Computed values

glassy Si2N2O, reaction Si-N + H2O → Si-OH + H-N of one molecule with one Si-N bond, local geometry of one bond selected for a low transition state: length 1.88 Å, Si–N–Si angles involving it 89° and 156°, 4 N nearest neighbours at the attacked Si, 3 Si at the leaving N | transition-state theory on r2SCAN+rVV10 (remark: not checked against measurements; a learned potential made the glass; other bonds change too; rough, as the saddle's unstable mode wasn't resolved; no tunnelling or back reaction) | log10 of the prefactor in s⁻¹ (including the zero-point term, 25 °C): 12.5 | log10 of the rate constant in s⁻¹ (once the molecule is beside the bond, 400 °C): 11.9 | log10 of the rate per bond in s⁻¹ (in equilibrium with the gas at 1 bar, 400 °C): 3.5 | log10 of the prefactor in s⁻¹ (including the zero-point term, 400 °C): 12.8 | log10 of the rate constant in s⁻¹ (once the molecule is beside the bond, 900 °C): 12.4 | log10 of the rate per bond in s⁻¹ (in equilibrium with the gas at 1 bar, 900 °C): 3.9
rutile TiO2 with 1 Al for Ti and 1 interstitial H in 8 formula units, lowest arrangement found, (110) film at 0% biaxial strain, space group P1, the ideal rutile cell's axes a ≤ b, single domain at 0 K and fixed strain | DFT (LDA) (remark: the same calculation in r2SCAN+rVV10 missed its lab check; the cell is polar, so this may be a frozen ferroelectric's response; undoped rutile TiO2 comes out much too soft) | mean static permittivity: 118 | static permittivity normal to the film: 155 | static permittivity along a: 100 | static permittivity along b: 131 | static permittivity along c: 123
gaseous Ru(N2)⁺, cation of: (dinitrogen)ruthenium | ωB97M-V//ωB97X-D3(BJ) | ground-state spin multiplicity: 4
baddeleyite-type HfO2, calcium substitutional on hafnium, q = -2 | DFT (r2SCAN) | distance from Ca to O (the 4th nearest O): 2.32 Å | stretching force constant between Ca and O (the 4th nearest O): 2.5 eV/Å² | distance from Ca to O (the 5th to 6th nearest O): 2.35 Å | stretching force constant between Ca and O (the 5th to 6th nearest O): 2.1 eV/Å² | distance from Ca to O (the 7th nearest O): 2.39 Å | stretching force constant between Ca and O (the 7th nearest O): 1.4 eV/Å²
amorphous In-Ga-Zn oxide (In:Ga:Zn = 2:1:2), O atom (neighbours Zn at 1.96 Å (which has 4 O), In at 2.08 Å (5 O), In at 2.09 Å (6 O); 3.01 Å from the defect) at an O vacancy (charge 0; the missing O was bonded to 1 In and 2 Ga; nearest metals Ga at 1.6 Å, Ga at 1.6 Å, In at 2.7 Å, Ga at 3.2 Å and Zn at 3.3 Å), 1 eV broadening, energy scale calibrated to ZnO's measured peak | r2SCAN with half a core hole (remark: not checked against measurements; a learned potential made the glass) | peak cross-section of the O K-edge absorption (1st of 2 peaks): 0.83 Mb | peak cross-section of the O K-edge absorption (2nd of 2 peaks): 1.03 Mb
Mo(HBr)(NH2)Br adsorbed on Mo/N-terminated β-Mo2N(001) | r2SCAN+rVV10//rev-vdW-DF2 (remark: the same calculation in rev-vdW-DF2 missed its lab check; some starts fell apart, so it may be short-lived) | formation energy (against Mo(s), HBr(g), NH3(g) and H2(g)): -2.97 eV
(Al, F) co-doped rutile TiO2 with 1 Al replacing Ti and 1 F replacing O in 8 formula units, most stable configuration found, (110)-oriented film coherently strained on SnO2, P1 symmetry, ideal rutile axes with a ≤ b | DFT (LDA) (remark: not checked against measurements; the cell is polar, so this may be a frozen ferroelectric's response; undoped rutile TiO2 comes out much too soft; includes local shifts around the defects) | ionic polarization from formal charges: 21.2 μC/cm²
hydroxylated α-Al2O3(0001), with 15.3 bridging OH per nm², band of the bend of OH bonded to two Al (the lower in wavenumber of 2 such; one mode per cell) at the reacting site before the step O-H* + SiH3(NSi2H6) → O-SiH3* + disilazane, 1.4 nm² cell | rev-vdW-DF2 (remark: not checked against measurements; less sure, as it couples to atoms that were held) | infrared intensity (per cell, field normal to the surface): 4.4 km/mol